First-principles data

Calculations on gas-phase ligand exchange between TiF$_{4}$ and SiH(CH$_{3}$)$_{3}$ to form TiHF$_{3}$ and SiF(CH$_{3}$)$_{3}$ with ωB97X-D3(BJ) yield a r(Ti–H) for the bond formed in the first product of 1.67 Å, a Ti–H Mayer bond order in the first product (new bond) of 0.97, a charge on Ti in the first product from Hirshfeld population analysis of 0.75 e, an interatomic distance R(Si-F) of the newly created bond in the second product of 1.62 Å, a Mayer bond order between the newly bonded Si and F atoms in the second product of 1.07 and a charge on the silicon centre in the second product by Hirshfeld partitioning of 0.45 e.
With ωB97X-D3(BJ), we obtain for gaseous TiHCl3 (name: trichlorohydridotitanium) an interatomic distance d(Ti-H) of 1.648 Å, a central atom–ligand distance d(Ti–Cl) of 2.160 Å, an angle between two Ti–Cl bonds of 115 deg and a chlorine–titanium–hydrogen angle of 103 deg.
Calculations on gaseous TiH2F2⁻ (doublet, anion of: difluorodihydridotitanium) with ωB97X-D3(BJ) yield a central atom–ligand distance d(Ti–H) of 1.789 Å, a central atom–ligand distance d(Ti–F) of 1.842 Å, an angle between two Ti–F bonds of 125 deg, a fluorine–titanium–hydrogen angle of 106 deg and an angle between two Ti–H bonds of 106 deg.
With ωB97X-D3(BJ), we obtain for the gas-phase ligand exchange TiCpCl3 + AlH3 → TiHCpCl2 + AlH2Cl a r(Ti–H) for the bond formed in the first product of 1.65 Å, a Ti–H Mayer bond order in the first product (new bond) of 0.93, a charge on Ti in the first product from Hirshfeld population analysis of 0.33 e, an interatomic distance R(Al-Cl) of the newly created bond in the second product of 2.10 Å, a Mayer bond order between the newly bonded Al and Cl atoms in the second product of 1.18 and a charge on the aluminum centre in the second product by Hirshfeld partitioning of 0.52 e.
With ωB97X-D3(BJ), we obtain for the gas-phase ligand exchange TiCl4 + BH3 → TiHCl3 + BH2Cl a r(Ti–H) for the bond formed in the first product of 1.65 Å, a Ti–H Mayer bond order in the first product (new bond) of 0.97 and a charge on Ti in the first product from Hirshfeld population analysis of 0.44 e.
With ωB97X-D3(BJ), we obtain for gas-phase ligand exchange between TiF$_{4}$ and Si$_{2}$H$_{6}$ to form TiHF$_{3}$ and SiH$_{3}$SiH$_{2}$F a r(Ti–H) for the bond formed in the first product of 1.67 Å, a Ti–H Mayer bond order in the first product (new bond) of 0.97, a charge on Ti in the first product from Hirshfeld population analysis of 0.75 e, an interatomic distance R(Si-F) of the newly created bond in the second product of 1.61 Å, a Mayer bond order between the newly bonded Si and F atoms in the second product of 1.06 and a q(Si) (Hirshfeld, reaction site, second product) of 0.33 e.
Calculations on gaseous TiH2 (name: titanium dihydride) with ωB97X-D3(BJ) yield a central atom–ligand distance d(Ti–H) of 1.771 Å and an angle between two Ti–H bonds of 125 deg.
With ωB97X-D3(BJ), we obtain for gaseous TiH2Cl⁻ (triplet, anion of: chlorodihydridotitanium) a central atom–ligand distance d(Ti–H) of 1.849 Å, an interatomic distance d(Ti-Cl) of 2.371 Å, a chlorine–titanium–hydrogen angle of 125 deg and an angle between two Ti–H bonds of 110 deg.
With ωB97X-D3(BJ), we obtain for the gas-phase reaction Ti(N(CH3)2)4 + SiH(NH2)3 → TiH(N(CH3)2)3 + Si(NH2)3(N(CH3)2) (second reactant: a molecular model of a hydride on nitride; surface modeled: silicon nitride) a r(Ti–H) for the bond formed in the first product of 1.73 Å, a Ti–H Mayer bond order in the first product (new bond) of 0.92, a charge on Ti in the first product from Hirshfeld population analysis of 0.43 e, an interatomic distance R(Si-N) of the newly created bond in the second product of 1.72 Å, a Mayer bond order between the newly bonded Si and N atoms in the second product of 1.11 and a charge on the silicon centre in the second product by Hirshfeld partitioning of 0.47 e.
With ωB97X-D3(BJ), we obtain for the gas-phase ligand exchange Ti(N(CH3)2)3Cp + AlH3 → TiH(N(CH3)2)2Cp + AlH2(N(CH3)2) a r(Ti–H) for the bond formed in the first product of 1.71 Å, a Ti–H Mayer bond order in the first product (new bond) of 0.92, a charge on Ti in the first product from Hirshfeld population analysis of 0.36 e, an interatomic distance R(Al-N) of the newly created bond in the second product of 1.77 Å, a Mayer bond order between the newly bonded Al and N atoms in the second product of 1.20 and a charge on the aluminum centre in the second product by Hirshfeld partitioning of 0.49 e.
With PBE0-D3(BJ), we obtain for gaseous TiH(OMe)3 a Ti-H bond length (central atom to ligand) of 1.700 Å, a Ti-O bond length (central atom to ligand) of 1.771 Å, an intrinsic atomic orbital partial charge on the central titanium of 1.35 e and a q$_{Bader}$(Ti), central atom of 2.19 e.
Calculations on the gas-phase ligand exchange TiCpCl3 + BH3 → TiHCpCl2 + BH2Cl with ωB97X-D3(BJ) yield a r(Ti–H) for the bond formed in the first product of 1.65 Å, a Ti–H Mayer bond order in the first product (new bond) of 0.93 and a charge on Ti in the first product from Hirshfeld population analysis of 0.33 e.
With ωB97X-D3(BJ), we obtain for the gas-phase ligand exchange Ti(N(CH3)2)4 + AlH(CH3)2 → TiH(N(CH3)2)3 + Al(N(CH3)2)(CH3)2 a r(Ti–H) for the bond formed in the first product of 1.73 Å, a Ti–H Mayer bond order in the first product (new bond) of 0.92, a charge on Ti in the first product from Hirshfeld population analysis of 0.43 e, an interatomic distance R(Al-N) of the newly created bond in the second product of 1.78 Å, a Mayer bond order between the newly bonded Al and N atoms in the second product of 1.14 and a charge on the aluminum centre in the second product by Hirshfeld partitioning of 0.57 e.
With ωB97X-D3(BJ), we obtain for gaseous TiH2Cl (name: chlorodihydridotitanium) a central atom–ligand distance d(Ti–H) of 1.724 Å, an interatomic distance d(Ti-Cl) of 2.205 Å, a chlorine–titanium–hydrogen angle of 120 deg and an angle between two Ti–H bonds of 119 deg.